formula, space group, theory, computed bandgap [eV]
NbRuPtZn, "I-4m2, No. 119", r²SCAN, 0.00
CuIn4AlSe8, "P-42m, No. 111", HSE06, 1.31
CaAgRuF6, "P4_2nm, No. 102", HSE06, 2.70
cubic Mg3B7O13Br boracite, -, HSE06, 7.91
TlCd3O4, Pmn21, r²SCAN, 0.00
CsCuIBr6, "P1, No. 1", r2SCAN+rVV10, 0.81
Zn5SeS4, I-4m2, HSE06, 3.05
K2Cd2Te2Se, "C2/m, No. 12", HSE06, 2.27
TlNbOI4, C2, HSE06, 0.99
RbBiMnSe3, "P2_1/m, No. 11", HSE06, 2.24
C13H18N4S, "P-1, No. 2", HSE06, 4.71
BaInF5, P21/c, HSE06, 7.23